{"compound": "SrCa₃Pb₂Sn₂Po₆Te₂", "space_group": "Fmmm", "method": "r²SCAN", "shear modulus [GPa]": 22, "E [GPa]": 56}
{"compound": "zavaritskite (bismuth oxyfluoride)", "space_group": "P4/nmm", "method": "r²SCAN", "magnetic moment [μB per atom]": 0.00}